Calculated properties

| Crystal | Symmetry | Theory | Remark | Mixing energy relative to Ta₈Ru and Nb₈Ru in the I4/mmm structure [meV/atom] |
|---|---|---|---|---|
| RuNb₇Ta | Imm2 | BEEF-vdW | doubtful: it includes the strain energy of another functional's geometry | 5.859 |